Calculated properties

compound & space group & case & method & remark & result \\
\hline
Al(CH$_3$CH(CH$_2$)CH$_3$)F* and F* formation from Al(CH$_3$CH(CH$_2$)CH$_3$)F$_2$* on the RuAl(110) surface terminated by aluminum and ruthenium & - & - & harmonic transition-state theory on optB88-vdW//rev-vdW-DF2 & the same calculation in rev-vdW-DF2 missed its lab check on barriers & log10 of the forward rate coefficient in s⁻¹ at 200 °C 6.7; log10 of the forward rate coefficient in s⁻¹ at 300 °C 7.9; log10 of the forward rate coefficient in s⁻¹ at 400 °C 8.7; log10 of the reactive uptake coefficient per gas-surface collision at T = 300 °C 0.0 \\
SiO$_2$(101) (α-cristobalite, single SiOH: 4.9 nm⁻²) & - & F atom (bonded to Ta; F-Ta 1.84 Å) of intact adsorbed TaF5, coverage 0.61 per nm² & HSE06 ΔSCF on r²SCAN+rVV10 geometries & not checked against measurements & F 1s chemical shift referenced to gas-phase TaF$_5$, mean of 5 F bonded to Ta -0.80 eV \\
dissociation of aqueous [Sr(C$_4$H$_4$O$_6$)(H$_2$O)$_6$] into H⁺ and [Sr(C$_4$H$_4$O$_6$)(OH)(H$_2$O)$_5$]⁻ & - & ligand, in any protonation state: L-tartrate & r²SCAN-D4/SMD//B3LYP-D4 with 12 explicit outer waters & the same calculation in ωB97M-V/SMD missed its lab check; the method's mean absolute error on like measurements is 2.6 log units & negative base-10 logarithm of the acid dissociation constant at 25 °C 10.1 \\
fluorinated anatase TiO$_2$(101) surface bearing 10.3 F per nm² & - & reaction TiI* + F* + SiI4(g) → TiI2* + SiFI3(g) at a top Ti atom (originally bonded to 4 O and 2 F), 1.16 nm² cell & r²SCAN+rVV10 & not checked against measurements; a state may be metastable & ΔE$_{rxn}$ for the ligand-uptake step 0.11 eV \\
clean (100) facet of TiN & - & ordered monolayer of the alcohol C10H5F17O (R-OH → RO* + ½ H2, R = 1H,1H,2H,2H-perfluorodecyl), 3.2 molecules per nm², 2 per cell & rev-vdW-DF2 & - & gauche defect count of the molecular tails 1 per cell; number of adsorbate–surface bonds averaged over the molecules 1.5 per molecule; bond length ⟨r(O_mol–Ti_surf)⟩ 1.88 Å; molecule–substrate bond length d(F–Ti) 2.59 Å \\
4H-SiC(0001), with one OH on each top Si atom & - & ordered monolayer of the silanetriol C11H24O3Si (O-H* + R-Si(OH)3 → O-Si(OH)2R* + H2O, R = undec-10-enyl), 4.88 molecules per nm², 2 per cell & BEEF-vdW on rev-vdW-DF2 geometries & this kind of calculation missed its lab check; on the hexagonally stacked one of this polytype's two terraces; such changes were mostly too negative; the silanes aren't cross-linked; the uncoated slab has two close forms, which differ in work function & change in work function after coating, taken as the vacuum-level step with band bending neglected 0.26 eV \\
gaseous PtCl & - & name: platinum monochloride & G0W0@ωB97X-D3(BJ)//ωB97X-D3(BJ) & not checked against measurements & electron binding energy of occupied level 7, numbered downward from the highest with degenerate levels taken together 13.5 eV; electron binding energy of occupied level 8, numbered downward from the highest with degenerate levels taken together 24.0 eV \\
baddeleyite-type hafnium oxide & - & tungsten interstitial, net spin 1 μB at charge +1 and 0 μB at charge 0 & DD-r²SCAN & the spin is unsure; such values missed their lab check & E$_{em}$ for electron capture at q = +1 (vertical, if radiative) 0.70 eV; vertical absorption energy for exciting an electron from the defect at charge 0 to the conduction band 2.45 eV \\
a 3-atom Fe cluster on bare β-Si3N4(0001) & - & lowest form found, unreacted with the surface & r²SCAN+rVV10 & this method missed its lab check; the surface is metastable, as it has a lower form & per-atom dissociation energy of the supported cluster into isolated adatoms -0.14 eV; reaction energy for cluster(N) → cluster(N−1) + isolated adatom, all adsorbed 0.14 eV; E/atom above the bulk metal 0.20 eV; per-atom atomization energy of the supported cluster, to free atoms and the bare surface 4.69 eV \\
the aqueous cleavage of the Si-Si bond of SiH(OH)2-SiH3 (a cluster model of silicon) by NH2O⁻ & - & 3 further explicit waters, etchant at 1 mol/L, associative path & DLPNO-CCSD(T)/CBS//B3LYP-D4 plus ωB97M-V/SMD solvation & this method missed its lab check & G(reactant complex) − G(separated reactants) at 25 °C -27.9 kJ/mol; first transition-state free energy referenced to the reactants at infinite separation (silicon–oxygen bond formation, 25 °C) 9.2 kJ/mol; free-energy difference at 25 °C (first intermediate, an adduct, minus separated reactants) -6.3 kJ/mol; ΔG$_{TS2}$ (Si-Si breaking, T = 25 °C, relative to the free reactants) 9.9 kJ/mol; free energy of intermediate 2, with the bond cleaved and a new group on the centre, relative to the isolated reactants at 25 °C -11.6 kJ/mol; ΔG(separated reactants → H-transfer TS3) at 25 °C -11.9 kJ/mol \\
splitting of surface-bound CH$_3$OH into surface-bound CH$_2$OH and one hydrogen adatom on iridium (211) precovered with methylcyclopentadienyl at an areal density of 1.6 nm⁻² & - & 1.82 nm² cell & harmonic transition-state theory on rev-vdW-DF2 & this method missed its lab check on clean surfaces' barriers & log10 of the forward rate coefficient in s⁻¹ at 200 °C 7.2; log10 of the forward rate coefficient in s⁻¹ at 300 °C 8.1; log10 of the forward rate coefficient in s⁻¹ at 400 °C 8.8; 300 °C reverse rate constant per site at unit coverages, log10(k/s⁻¹) 1.9 \\
gaseous Co(acac)2 & - & name: bis(acetylacetonato)cobalt & G0W0@ωB97X-D3(BJ)//ωB97X-D3(BJ) & not checked against measurements & electron binding energy of occupied level 25, numbered downward from the highest with degenerate levels taken together 14.2 eV; electron binding energy of occupied level 26, numbered downward from the highest with degenerate levels taken together 14.3 eV; electron binding energy of occupied level 27, numbered downward from the highest with degenerate levels taken together 14.5 eV; electron binding energy of occupied level 28, numbered downward from the highest with degenerate levels taken together 14.9 eV; electron binding energy of occupied level 29, numbered downward from the highest with degenerate levels taken together 15.0 eV; electron binding energy of occupied level 30, numbered downward from the highest with degenerate levels taken together 15.2 eV \\
the second transition state in the aqueous cleavage of the Si-N bond of Si(NHSiH3)(OH)2-NHSiH3 (a cluster model of silicon nitride) by HF with H3PO4 & - & 3 further explicit waters, etchant at 1 mol/L, its parts already together, associative path; at this point: Si-N breaks & ωB97M-V/SMD//B3LYP-D4 & - & bond order (Wiberg) of the Si–N linkage to the departing fragment 0.12; IAO charge on the central Si atom 1.91 e; intrinsic atomic orbital (IAO) charge of the departing nitrogen -1.00 e \\
Si(100)-(2×1):Br with one Br per dimer Si atom & - & one impact of a neutral 50 eV Ar atom, incident at 55° from the normal, on a line that passes 1.80 Å from Br 2.1 Å above the top and 1.84 Å from Br 2.1 Å above the top, slab at 0 K, at the moment of the greatest force on the projectile & r²SCAN molecular dynamics & one trajectory, not a mean & force F exerted on the projectile 39.8 eV/Å; projectile distance to the closest silicon atom 1.52 Å; instantaneous penetration depth of the projectile from the topmost host atom (negative above it) 1.27 Å; E$_{kin}$,proj 18.69 eV \\
amorphous multicomponent oxide with In, Ga and Zn cations in a mole ratio of 2:3:1 & - & 11 non-hydroxyl O atoms (those within 4 Å of the defect) at interstitial H (charge -1; as a hydroxyl; nearest metals Ga at 2.1 Å, Ga at 2.3 Å, In at 2.4 Å, Zn at 2.7 Å and Zn at 3.2 Å) & r2SCAN meta-GGA & not checked against measurements; a learned potential made the glass; the structure isn't a minimum in HSE06; metals trap two of the electrons, and in HSE06 such forms are almost never as stable as charge +1; without the cell's charged background, about 0.2 eV higher per unit of positive charge & mean O 1s binding energy shift in the initial-state approximation, relative to the same atoms without the defect -0.03 eV \\
amorphous multicomponent oxide with In, Ga and Zn cations in a mole ratio of 2:1:3 & - & O atom (bonded to 3 In and 1 Zn; 3.36 Å from the defect) at an O vacancy (charge 0; the missing O was bonded to 2 In and 2 Zn; nearest metals In at 1.3 Å, Zn at 2.1 Å, In at 2.4 Å, Zn at 3.1 Å and Zn at 3.1 Å) & LAK on r²SCAN geometries & such values missed their lab check; a learned potential made the glass & ¹⁷O C_Q 2.18 MHz \\
Ni$_2$Al$_3$ & P$\bar{3}$m1, trigonal & neutral nickel-site vacancy, rich limits set by the pure elements or spontaneous vacancies, ignoring other compounds & PBEsol on r²SCAN geometries & not checked against measurements & Ni-rich formation energy 2.05 eV; Al-rich formation energy 0.50 eV \\
ordered Hf$_{0.5}$Zr$_{0.5}$O$_2$ & Pc, monoclinic & pair made of gallium at the hafnium position and an oxygen-site vacancy, on the O site with 2 Hf + 1 Zr neighbours at a mean 2.11 Å, net spin 1 μB at charge +2 and 0 μB at charge +1 & r2SCAN meta-GGA & one charge would lose its carrier to a band; from an extrapolated curve; such values missed their lab check & Franck–Condon shift d$_{FC}$ in charge state +2, from the geometry of charge state +1 0.97 eV; Huang–Rhys factor on the q = +2 potential energy surface, starting from the q = +1 structure 32 \\
baddeleyite (zirconia) & - & iridium at the zirconium position, net spin 3 μB at charge +2 and 2 μB at charge +1 & DD-r²SCAN & the spin is unsure; such values missed their lab check & Franck–Condon shift d$_{FC}$ in charge state +2, from the geometry of charge state +1 0.84 eV; Huang–Rhys factor on the q = +2 potential energy surface, starting from the q = +1 structure 16; effective harmonic phonon energy of the q = +2 potential energy curve in the +2/+1 configuration coordinate diagram 44 meV; Franck–Condon shift d$_{FC}$ in charge state +1, from the geometry of charge state +2 0.89 eV; Huang–Rhys factor on the q = +1 potential energy surface, starting from the q = +2 structure 18; effective harmonic phonon energy of the q = +1 potential energy curve in the +2/+1 configuration coordinate diagram 42 meV \\
a-Al$_2$O$_3$ (7.2 F/nm²) & - & O atom (bonded to H and C; donating an H bond to O) of intact adsorbed hexafluoroacetylacetone (enol), coverage 0.90 per nm² & r²SCAN on r²SCAN+rVV10 geometries & one small patch, and a learned potential made the glass; the surface is metastable, as it has a lower form & ground-state Bader charge of O -1.20 e; Bader charge of O with the core hole (hole charge included) -0.74 e; Bader electron gain ΔN of the adsorbate in response to core ionization (overestimates the transferred charge) 0.13 \\
corundum-type gallium oxide & - & aluminum interstitial, charge +3 & HSE06 hybrid DFT & - & Al–O distance to the 6 nearest O neighbors 1.89 Å; Al–O bond-stretching stiffness for each of the 6 O atoms closest to Al 4.5 eV/Å²; Al–Ga distance to the 2 nearest Ga neighbors 2.41 Å; Al–Ga bond-stretching stiffness for each of the 2 Ga atoms closest to Al 9.9 eV/Å² \\
non-polar orthorhombic (Pbcn) HfO2 with Sc on 6.25% of the cation sites and P on 6.25% of the cation sites & - & stress-free, one quasi-random Hf28Sc2P2O64 cell & DFT (PBEsol) & not checked against measurements & shortest pseudocubic lattice parameter 4.876 Å; intermediate pseudo-cubic cell parameter 5.124 Å; longest pseudocubic axis 5.609 Å \\
otherwise H-covered C(001)-2×1 (diamond) & - & reaction NH3(g) → NH2* + H* (dissociative adsorption) at the two atoms of one dimer (bare C and bare C), 1.01 nm² cell & ωB97M-V//r²SCAN+rVV10 & r2SCAN+rVV10 missed its lab check on barriers & activation energy with respect to the adsorbed reactant 0.62 eV; E$_{TS}$ relative to separated reactants 0.39 eV; activation energy for the back reaction 3.41 eV \\
CH$_3$OH* → CH$_2$OH* + H* on ethylbenzene-precovered Mo(321) (1.2 molecules/nm²) & - & 1.67 nm² cell, PhEt: ethylbenzene & harmonic transition-state theory on r²SCAN+rVV10//rev-vdW-DF2 & the same calculation in rev-vdW-DF2 missed its lab check on clean surfaces' barriers & log10 of the forward rate coefficient in s⁻¹ at 200 °C 6.8; log10 of the forward rate coefficient in s⁻¹ at 300 °C 7.8; log10 of the forward rate coefficient in s⁻¹ at 400 °C 8.5; 300 °C reverse rate constant per site at unit coverages, log10(k/s⁻¹) -0.5 \\